DFT results

Ba3Sr3Au4Zn4As8 (C2/m) | DFT (r2SCAN) (remark: doubtful: it includes the strain energy of another functional's geometry) | formation energy referenced to the P-3m1 phases of Ba3Au2Zn2As4 and Sr3Au2Zn2As4: 8.176 meV/atom